Sr2PtAl in R3m, +2% uniaxial strain parallel to [11-20]
functional: MACE-MPA-0 (machine-learned potential)
remark: without LO-TO splitting
highest Γ-point phonon frequency: 268 cm⁻¹

hexagonal CdSe, +2% equibiaxial strain in (10-10), other strain components zero
functional: HSE06
remark: without LO-TO splitting
highest Γ-point phonon frequency: 171 cm⁻¹

Co4Mn3Fe in Im-3m
functional: SevenNet-l3i5 (machine-learned potential)
remark: without LO-TO splitting
highest Γ-point phonon frequency: 337 cm⁻¹

NaCN in Pnma
functional: PBEsol
remark: without LO-TO splitting
highest Γ-point phonon frequency: 2113 cm⁻¹

Zr2Ge in I4/mcm
functional: HISS
remark: without LO-TO splitting
highest Γ-point phonon frequency: 263 cm⁻¹

CoAl in P6/mmm
functional: MACE-MPA-0 (machine-learned potential)
remark: without LO-TO splitting
highest Γ-point phonon frequency: 403 cm⁻¹

ScCdNi4 in F-43m, -1% uniaxial strain parallel to [001]
functional: r²SCAN
remark: without LO-TO splitting
highest Γ-point phonon frequency: 346 cm⁻¹

Au4Co3 in I4/mmm
functional: PBEsol
remark: without LO-TO splitting
highest Γ-point phonon frequency: 252 cm⁻¹